Computed values

compound & case & functional & remark & lowest principal value of the elastic dipole (positive if it expands the crystal) (charge 0) [eV] & middle principal value of the elastic dipole (positive if it expands the crystal) (charge 0) [eV] & highest principal value of the elastic dipole (positive if it expands the crystal) (charge 0) [eV] \\
\hline
4H-silicon carbide & substitutional scandium impurity at the silicon site (Sc$_{Si}$), in its lowest form at each charge & DD-r2SCAN & not checked against measurements & 9.9 & 15.0 & 15.8 \\